DFT results

* AuAl₂ intermetallic (Fm3̄m, no. 225), Zn diffusion by exchange with a vacancy, on the Al sublattice, in a pair with one Al vacancy: RPBE on r2SCAN geometries (remark: the same calculation in r2SCAN missed its lab check) activation energy of diffusion at a fixed vacancy concentration 0.87 eV
* alpha-Al₂O₃ (R3̄c, no. 167), (Oᵢ–Hf_Al) defect complex, charge state +2, C1 symmetry: PBEsol at r2SCAN's lattice bond length O-O (at the defect) 1.386 Å
* alpha-quartz SiO2 (P3221), Mg on Si's site next to a vacancy of O, net spin 1 μB at charge +1 and 0 μB at charge 0: HSE06 (remark: such energies were too low in their lab check) vertical emission energy if radiative (electron capture at charge +1) 5.03 eV, vertical photoionization energy (electron release from charge 0) 7.38 eV, vertical emission energy if radiative (hole capture at charge 0) 0.45 eV, vertical photoionization energy (hole release from charge +1) 2.79 eV
* 2×1-reconstructed (100) face of silicon with each row consisting of identically oriented OH–Si–Si–H dimers, band of the antisymmetric Mo-O stretch of O bonded to Mo (one mode per cell) at the reacting site after the step O-H* + O-MoO2Cl* → (O)2MoO2* + HCl (earlier: MoO2Cl2 binds at O-H and loses Cl as HCl), cell covering 1.2 square nanometres: rev-vdW-DF2 (remark: the product may have lower forms) mean length of the stretching bonds 1.714 Å
* unpassivated diamond (100) 2×1 with symmetric dimers, Hf atom (in C8H23HfN4; bonded to 4 N, and to C of the surface) of reacted Hf(NMe2)4 (split into C8H23HfN4 (on C) and H (on C)), coverage 0.99 × 10¹⁴ cm⁻²: r2SCAN ΔSCF on r2SCAN+rVV10 geometries (remark: its lab check passed, but had no case like this; its calibration, in a metal, may not carry over; other products may be lower; less sure for a transition metal in a compound) core-level Hf 4f7/2 binding energy (from the vacuum level of the adsorbate-free surface, calibrated to one measured line) 20.65 eV
* MoO2F2 adsorbed on Mo(110) precovered with 14.3 Al per nm², 1.12 nm² cell: rev-vdW-DF2 (remark: this method missed its lab check on clean surfaces; an adsorbed state may be short-lived; it may split as it lands) adsorption energy (negative if bound) -3.26 eV, change in adsorption energy from the clean surface (positive if weaker) 0.80 eV
* Al_Mg-doped MgZnO₂ (Pmc21) at 12.5% site fraction, 2.6×10²¹ Al/cm³, ordered alloy, periodically repeated neutral dopants, lattice constants fixed at the undoped r2SCAN values, no SOC: LAK on r2SCAN geometries (remark: the same calculation in HSE06 missed its lab check) Fermi level above the valence band edge 4.346 eV, rise of the absorption edge 1.518 eV, optical effective mass of the electrons 0.598 m_e, unscreened plasma energy 2.47 eV
* tetragonal BaTiO3 (P4mm), Au on Ti's site: r2SCAN with HSE06 band edges (remark: the perfect host is probably unstable at 0 K; spin-orbit coupling matters here, and is left out; less sure for a partly filled d or f shell; the host's gap is unsure) transition level above valence band (+1/-1) 1.38 eV, transition level below conduction band (+1/-1) 1.93 eV, transition level above valence band (-1/-2) 2.25 eV, transition level below conduction band (-1/-2) 1.05 eV, transition level above valence band (-2/-3) 2.71 eV, transition level below conduction band (-2/-3) 0.60 eV